Calculated properties

At the LDA level, Pb2CGe (P-4m2) (sheared by +0.75% between the [001] and [100] axes) shows a density of states within about 0.2 eV of the Fermi level of 0.305 states/eV per atom, an energy relative to the unstrained cell of 0.110 meV/atom and a shear stress of 0.191 GPa.
According to r2SCAN, Sn7Si (P3m1) (+0.75% biaxial strain in the (0001) plane) has a lattice constant a of 4.575 Å, a lattice constant c of 14.86 Å, a density of 5.298 g/cm³, a mean distance to the nearest neighbour of 2.764 Å, a shortest distance from Si to its first shell of neighbours of 2.633 Å and a longest distance from Si to its first shell of neighbours of 2.744 Å.